a-Ga2O3, Ga atom (neighbours O at 1.88, 1.93 and 1.94 Å; H at 1.54 Å; nearest metal Ga at 2.76 Å; 1.54 Å from the defect) at an O vacancy holding one H (charge 0; as H on metal; the missing O was bonded to 3 Ga; nearest metals Ga at 1.6 Å, Ga at 1.8 Å, Ga at 2.3 Å, Ga at 3.3 Å and Ga at 3.7 Å) by HSE06 on r²SCAN geometries (remark: not checked against measurements; a learned potential made the glass; this method's Ga and In couplings were 30 to 70% too small in two measured radicals; the isotropic part lacks core polarization; this form is never the stable one in HSE06) → isotropic ⁶⁹Ga hyperfine coupling -95.0 MHz, principal ⁶⁹Ga hyperfine value (smallest in size) -57.0 MHz, principal ⁶⁹Ga hyperfine value (middle in size) -112 MHz, principal ⁶⁹Ga hyperfine value (largest in size) -115 MHz
a-InGaZnO4, Ga atom (neighbours O at 1.81, 1.81, 1.84 and 1.87 Å; nearest metal Zn at 2.98 Å; 5.05 Å from the defect) at an O vacancy holding one H (charge 0; as H on metal; the missing O was bonded to 1 In, 1 Ga and 2 Zn; nearest metals Ga at 2.0 Å, Zn at 2.2 Å, In at 2.3 Å, Zn at 2.4 Å and In at 3.5 Å) by r²SCAN (remark: not checked against measurements; a learned potential made the glass; it may ionize in a larger cell; this method's Ga and In couplings were 30 to 70% too small in two measured radicals; the isotropic part lacks core polarization; this form is never the stable one in HSE06) → isotropic ⁶⁹Ga hyperfine coupling 108 MHz, principal ⁶⁹Ga hyperfine value (smallest in size) 106 MHz, principal ⁶⁹Ga hyperfine value (middle in size) 106 MHz, principal ⁶⁹Ga hyperfine value (largest in size) 113 MHz
a-In-Ga-O (cation ratio In:Ga = 1:2), Ga atom (neighbours O at 1.87, 1.94, 1.99, 2.02 and 2.07 Å; nearest metal Ga at 2.86 Å; 1.95 Å from the defect) at an O vacancy with one H 2.5 Å away (charge 0; as H on metal; the missing O was bonded to 1 In and 3 Ga; the metals nearest to the vacant site are Ga at 1.8 Å, Ga at 2.0 Å, Ga at 2.3 Å, In at 2.6 Å and Ga at 3.2 Å) by LAK on r²SCAN geometries (remark: not checked against measurements; a learned potential made the glass; the isotropic part lacks core polarization; this form is never the stable one in HSE06) → isotropic ⁶⁹Ga hyperfine coupling 190 MHz, principal ⁶⁹Ga hyperfine value (smallest in size) 174 MHz, principal ⁶⁹Ga hyperfine value (middle in size) 175 MHz, principal ⁶⁹Ga hyperfine value (largest in size) 221 MHz
amorphous Ga-Zn oxide (Ga:Zn = 2:1), Ga atom (neighbours O at 1.84, 1.89 and 2.14 Å; H at 1.80 Å; nearest metal Zn at 2.70 Å; 1.8 Å from the defect) with the most spin in its sphere at an O vacancy holding one H (charge 0; as H on metal; the missing O was bonded to 2 Ga and 1 Zn; nearest metals Ga at 1.8 Å, Zn at 2.0 Å, Ga at 2.4 Å, Ga at 2.6 Å and Zn at 3.2 Å) by r²SCAN (remark: not checked against measurements; a learned potential made the glass; it may ionize in a larger cell; this method's Ga and In couplings were 30 to 70% too small in two measured radicals; the isotropic part lacks core polarization; this form is never the stable one in HSE06) → isotropic ⁶⁹Ga hyperfine coupling 2345 MHz, principal ⁶⁹Ga hyperfine value (smallest in size) 2279 MHz, principal ⁶⁹Ga hyperfine value (middle in size) 2286 MHz, principal ⁶⁹Ga hyperfine value (largest in size) 2471 MHz